Calculated properties

Calculations on Sr-doped polar orthorhombic Hf0.5Zr0.5O2 (Pca2₁) with Sr on 3.12% of cation sites and charge-compensating vacancies on 1.56% of O sites ((001) film, +1% biaxial strain, Zr16Hf15SrO63 SQS cell, single domain, axis 1 = long axis, axis 3 ∥ P (fluorite reference)) with DFT-PBEsol (remark: not checked against measurements) yield a piezoelectric coefficient e33 of -1.67 C/m², a piezoelectric coefficient e31 of -1.93 C/m², a piezoelectric coefficient e32 of -1.73 C/m², a piezoelectric coefficient e15 of -0.38 C/m² and a piezoelectric coefficient e24 of 0.57 C/m².
With ωB97X-D3(BJ), we obtain for gaseous SnH(vinyl)⁻ (doublet, anion of: hydrido(vinyl)tin) a q_Hirshfeld(Sn) of -0.39 e, a Hirshfeld (stockholder) charge of the terminal H directly attached to the central Sn of -0.20 e, a Hirshfeld charge on the vinyl group of -0.42 e, a Hirshfeld atomic spin population of tin of 0.84, a Hirshfeld spin population ρ_spin of the single-atom H substituent on the central Sn of 0.03 and a Hirshfeld spin population of the vinyl group of 0.13.
Calculations on Si solute atom at an P lattice site, coherent TB on (111), in Ga1 P1 in F-43m, #216 (twinned by rotation, not reflection, net charge -1) with r2SCAN (VASP) yield a QTAIM charge of Si in the site adjacent to the fault plane of -0.1 e, a d_min(Si–Ga) at the site closest to the fault plane of 2.351 Å, an off-site shift Δr(Si) at the site closest to the fault of 0.00 Å, a Bader charge on Si in the bulk-like region far from the fault of -0.1 e, a distance from Si to its nearest Ga neighbor in the bulk-like region far from the fault of 2.350 Å and an off-site shift Δr(Si) at a site remote from the fault of 0.00 Å.
Calculations on one Hf atom filling a monovacancy 4.4 Å beneath the Ir(111) surface with r2SCAN+rVV10 on rescaled rev-vdW-DF2 geometries (remark: the same calculation in rev-vdW-DF2 missed its lab check on pure metals) yield a substitution energy E_sub (Hf on the Ir site, elemental solid reference states) of -2.69 eV.
Calculations on gaseous MnCp2 (name: bis(cyclopentadienyl)manganese) with ωB97M-V//ωB97X-D3(BJ) (remark: a ground state's spin is unsure) yield an electronic energy of the sextet relative to the doublet of 0.01 eV.
With ωB97M-V//r2SCAN+rVV10, we obtain for SiMe3Cl adsorbed on bare Si(100), with buckled dimers (p(2×2)) (coverage 0.85 per nm², reacted: split into SiC3H9 (on Si) and Cl (on Si), 1 Si-Cl bond opened) (remark: the same calculation in r2SCAN+rVV10 missed its lab check; other products may be lower) a ΔE_ads, reactive, from the gas phase (exothermic < 0) of -2.47 eV.
Calculations on F loss from GaF2(NH2)⁺ to give GaF(NH2)⁺ in the gas phase with ωB97M-V//ωB97X-D3(BJ) (remark: not checked against measurements) yield an energy change on dissociation at 0 K of 2.91 eV.
With rev-vdW-DF2//r2SCAN+rVV10, we obtain for Zr(OMe)4 adsorbed on hydroxylated α-Al2O3(0001), with 15.3 bridging OH per nm² (coverage 0.73 per nm², intact) (remark: not checked against measurements; counts from the monomer, though the vapour can be largely dimers) an E_ad (negative values indicate attraction to the surface) of -1.63 eV.
With DFT (r2SCAN), we obtain for Si at the Σ5 (310)[001] symmetric tilt grain boundary in fcc Cu (substituting for Cu, 4.95 solute atoms per nm²) a shortest Si–Cu interatomic distance of 2.38 Å, a Bader charge q_B of the Si impurity of 0.11 e and an extra boundary-normal displacement of the grains compared with the clean boundary (positive = expansion) of 0.09 Å.
With RPBE//rev-vdW-DF2, we obtain for the reaction Al(C2H5)(Cp)* → Al(Cp)* + C2H5* on Al-terminated γ-TiAl(110) (remark: the saddle has no imaginary mode on a rigid slab) an activation energy (E_a) relative to the adsorbed reactant state of 0.03 eV.
With DFT (r2SCAN), we obtain for C in Fd-3m, #227 (under uniaxial tension along [111], all other stress components relaxed) (remark: on a coarse k-mesh that may miss the band edges) an energy gap E_g at the strain of maximum r2SCAN stress of 1.25 eV.
Calculations on an ordered monolayer of the thiol C8H18S (R-SH → RS* + ½ H2, R = octyl) on clean Au(111) single-crystal surface (molecular coverage 4.58 nm⁻², 1 per periodic cell) with optB88-vdW on rev-vdW-DF2 geometries (remark: not checked against measurements; without the metal adatoms that real thiolates bind; without the herringbone reconstruction) yield an energy change per molecule on reaction of the gas with the uncoated surface (negative if energy is released) of -1.40 eV.
Calculations on B3 Ni4 in C2/c, #15 (r2SCAN-relaxed structure, b < a < c) with PBEsol + Boltzmann transport with a constant relaxation time (remark: the same calculation in r2SCAN missed its lab check on Hall coefficients for a constant mean free path; a component's sign depends on the scattering that is assumed) yield a direction-averaged ordinary low-field Hall coefficient R_H at 295 K (negative for electrons) of 0.760 ×10⁻¹⁰ m³/C.
With DFT (r2SCAN), we obtain for an O atom (bonded to 3 In and 1 Zn; 3.50 Å from the defect) at an O vacancy (charge +2; the missing O was bonded to 2 In, 1 Ga and 1 Zn; nearest metals Zn at 2.2 Å, Ga at 2.4 Å, In at 2.4 Å, In at 2.6 Å and Zn at 3.5 Å) in amorphous In-Ga-Zn oxide (In:Ga:Zn = 2:1:1) (remark: such values missed their lab check; a learned potential made the glass; the sign means little, as η is near 1) a NQCC C_Q for ¹⁷O of 1.49 MHz and a η_Q of 0.97.
Calculations on a free-standing (112) film of 8 cation layers cut from tetragonal (P42/nmc) Hf0.5Zr0.5O2 (indexed on a 3.6 × 3.6 × 5.2 Å cell, Hf and Zr in alternate planes, with 1 H2O taken up on each face per 37 Å² cell) with r2SCAN+rVV10 (remark: not checked against measurements; it may have no barrier to the lower form; sensitive to the arrangement of H; only metastable) yield a relative change in interlayer spacing from the bulk value for cation layers 1 and 2 (layer 1 at the face with the higher vacuum level) of -8.3 %, a relative change in interlayer spacing from the bulk value for cation layers 2 and 3 (layer 1 at the face with the higher vacuum level) of 3.8 %, a relative change in interlayer spacing from the bulk value for cation layers 3 and 4 (layer 1 at the face with the higher vacuum level) of 0.5 %, a relative change in interlayer spacing from the bulk value for cation layers 4 and 5 (layer 1 at the face with the higher vacuum level) of -1.1 %, a relative change in interlayer spacing from the bulk value for cation layers 5 and 6 (layer 1 at the face with the higher vacuum level) of 0.5 % and a relative change in interlayer spacing from the bulk value for cation layers 6 and 7 (layer 1 at the face with the higher vacuum level) of 2.9 %.
With DFT (r2SCAN), we obtain for the vacancy-aluminum pair (V_O–Al_Ga) in Ga1 In1 O4 Zn1 in P2/m, #10 (Ga and Zn ordered in rows, charge +2, on the O site with 1 Ga at 1.94 Å and 3 In at 2.21 to 2.23 Å, atom: In with 5 O at 2.10 to 2.20 Å, 2.4 Å from the defect) a net Bader charge on In in the ground state of 1.88 e and a Bader charge difference Δq of In (defective minus pristine crystal) of -0.06 e.
With r2SCAN + Landauer transport, we obtain for interstitial O at the asymmetric 53° grain boundary (12 -10 -2 3)/(-4 -6 10 13) in hcp Ru (site ranked 65 of 161 from the most stable by a learned potential, 0.77 solute atoms per nm²) (remark: this method missed its lab check on pure metals' clean boundaries) a segregation-induced change in GB specific resistance of 0.069 fΩ m², a specific resistance of 0.856 fΩ m², a mean grain-boundary reflection probability for electrons from the (12 -10 -2 3) grain of 54.1 %, a mean grain-boundary reflection probability for electrons from the (-4 -6 10 13) grain of 61.0 % and a Landauer–Büttiker conductance per unit area of 0.6727 ×10¹⁵ S/m².
With B2GP-PLYP-D3(BJ)//ωB97X-D3(BJ), we obtain for the gas-phase dissociation SiMe(OEt)2 → SiMe(OEt) + OEt (remark: not checked against measurements; a structure keeps a stray imaginary mode) an energy required to break the bond at T = 0 K of 3.38 eV.
Calculations on the reaction 13 Al(CH3CH(CH2)CH3)3(g) + 3 TiBr4(g) → Ti3Al(s) + 12 Al(CH3CH(CH2)CH3)2Br(g) + 15/2 CH3CH(CH3)CH3(g) + 15/2 CH3C(CH2)CH3(g) with optB88-vdW//rev-vdW-DF2 (remark: this method missed its lab check, putting depositions too far uphill) yield a reaction energy (electronic) of -0.11 eV, a free energy change of the reaction at 200 °C, 1 bar of each gas of -9.09 eV, a free energy change of the reaction at 300 °C, 1 bar of each gas of -10.88 eV and a free energy change of the reaction at 400 °C, 1 bar of each gas of -12.64 eV.
With r2SCAN+rVV10, we obtain for the reaction O-H* + Hf(OiPr)4 → O-Hf(OiPr)3* + iPrOH (Hf(OiPr)4 = tetraisopropoxohafnium) at a full inhibitor layer of bis(dimethylamino)dimethylsilane (bound by SiMe2(NMe2)2 + H* → SiC4H12N* + C2H7N; 2.1 per nm²), less one molecule per cell, on a-SiO2 with a surface OH coverage of 4.1 per nm² (in-plane cell area 1.45 nm²) (remark: not checked against measurements; an unconfirmed saddle; one patch of a glass that a learned potential made; the reference layer relaxed to a lower form; the slab has a lower form) an apparent barrier (transition state vs. separated reactants) of -0.98 eV and a ΔE_TS, inhibited minus uninhibited surface, each at its best site of 0.34 eV.
Calculations on gaseous Rh(C2H4)⁻ (singlet, anion of: (ethylene)rhodium) with ωB97X-D3(BJ) yield a central atom–ligand distance d(Rh–C) of 2.033 Å.
With DD-r2SCAN, we obtain for N on Si's site in β-Si3N4 in P63/m (net spin 1 μB at charge -4 and 0 μB at charge -5) (remark: one charge is never the lowest (negative U); the same atoms are lower as another defect; an unsure charge correction; such values missed their lab check) a free-to-bound emission linewidth at 0 K (hole capture in charge state -5) of 0.43 eV.
With RPBE//rev-vdW-DF2, we obtain for the elementary step SiHCl3* + * → SiHCl2* + Cl* on Mo5Si3(110) with Si termination (remark: the reactant is unbound in this method, so this means little) an activation energy (E_a) relative to the adsorbed reactant state of 0.69 eV.
With CCSD(T) with measured sublimation enthalpies and rev-vdW-DF2's formation energy of the solid, we obtain for the reaction MoO2Cl2(g) + 10 SiH3Cl(g) → MoSi2(s) + 6 SiCl2(g) + 2 SiO(g) + 15 H2(g), per MoO2Cl2 consumed a reaction enthalpy ΔH at T = 298 K of 7.17 eV.